GAM gives Rb$_2$NaZrOF$_5$(100) (space group I4mm, tetragonal) (t$_{film}$ = 12.3 Å) a VBM depth below vacuum of 6.14 eV. r²SCAN predicts that Fr$_2$NiCl$_6$(110) (space group Fm$\bar{3}$m, cubic) (t$_{film}$ = 10.9 Å) has a VBM depth below vacuum of 6.90 eV. r2SCAN+D3(BJ)-ATM predicts that In$_6$P$_5$As(100) (space group C2, monoclinic) (t$_{film}$ = 6.3 Å) has a VBM depth below vacuum of 5.31 eV. vdW-DF3-opt2 gives In$_3$P$_2$Sb(110) (space group Cmc2$_1$, orthorhombic) (t$_{film}$ = 12.7 Å) a VBM depth below vacuum of 5.16 eV. PBEsol+D3(BJ) gives a neutral Sn monovacancy (6-fold site) in a sheet of tin sesquisulfide (30-site supercell) (remark: doubtful) a VBM depth below vacuum of 5.64 eV. r2SCAN+D3(BJ) gives BaTiV$_2$O$_8$(10$\bar{1}$0) (space group P$\bar{3}$m1, trigonal) (t$_{film}$ = 14.3 Å) a VBM depth below vacuum of 8.02 eV. r2SCAN+D3(BJ)-ATM gives Ga$_2$BP$_3$(11$\bar{2}$0) (space group P3m1, trigonal) (t$_{film}$ = 5.4 Å) a VBM depth below vacuum of 5.35 eV. LDA gives K$_5$H$_3$F$_2$(010) (space group C2/m, monoclinic) (t$_{film}$ = 7.7 Å) a VBM depth below vacuum of 3.63 eV. r²SCAN predicts that Rb$_2$MgFeH$_6$(11$\bar{2}$0) (space group P$\bar{3}$m1, trigonal) (t$_{film}$ = 11.9 Å) has a VBM depth below vacuum of 2.49 eV. HSEsol predicts that the (010) surface of InGa3PAs3 (space group P1) (4.0 Å film) has a VBM depth below vacuum of 5.77 eV. SCAN+rVV10 predicts that orthorhombic calcium metagermanate perovskite(001) (t$_{film}$ = 7.9 Å) has a VBM depth below vacuum of 6.43 eV. r²SCAN gives aluminum niobate(010) (space group P2$_1$2$_1$2, orthorhombic) (t$_{film}$ = 4.9 Å) a VBM depth below vacuum of 6.79 eV. r2SCAN+D4 predicts that the (100) surface of MgZn5O6 (space group C2/m) (19.1 Å film) has a VBM depth below vacuum of 5.16 eV. r2SCAN+D3(BJ) predicts that a 2D slab of Ga$_4$TeS$_3$ (space group Cm, monoclinic) (2-layer) (remark: doubtful) has a VBM depth below vacuum of 5.04 eV. r²SCAN predicts that a thin (001)-oriented layer of ScAlN$_2$ (around 8 Å thick, {100} surface in the parent cubic setting, substitutional In on the outermost Sc sites) has a VBM depth below vacuum of 3.18 eV. HSE06+D3(BJ) predicts that a sheet of Hf2VSnSe8 (space group P2/m) (1 layer) (remark: not the ground state) has a VBM depth below vacuum of 5.92 eV. SG4 gives the (100) surface of K2HOBr (space group P21/m) (19.0 Å film) a VBM depth below vacuum of 4.29 eV. LDA predicts that Cd$_2$OS(010) (space group Cm, monoclinic) (t$_{film}$ = 3.9 Å) has a VBM depth below vacuum of 6.16 eV. mBEEF predicts that AgInZrTe$_3$(010) (space group P2$_1$/m, monoclinic) (t$_{film}$ = 8.2 Å) has a VBM depth below vacuum of 5.24 eV. r²SCAN gives Rh2O3(II)-type indium oxide(010) (t$_{film}$ = 5.5 Å) a VBM depth below vacuum of 6.48 eV. Measurements on In2O3 (Ia-3) find an ionisation energy of 8.15 eV. PBEsol+D3 predicts that cesium calcium iodide(10$\bar{1}$0) (space group R$\bar{3}$c, rhombohedral) (t$_{film}$ = 10.0 Å) has a VBM depth below vacuum of 5.85 eV. PBEsol+D3(BJ) gives the (11-20) surface of In4GaAs5 (space group R3m) (8.5 Å film) a VBM depth below vacuum of 4.94 eV. PBEsol predicts that the (100) surface of CuIrS2 (space group C2/m) (11.7 Å film) has a VBM depth below vacuum of 3.96 eV. PBEsol gives InAl$_4$AsSb$_4$(11$\bar{2}$0) (space group R3m, rhombohedral) (t$_{film}$ = 8.7 Å) a VBM depth below vacuum of 4.92 eV.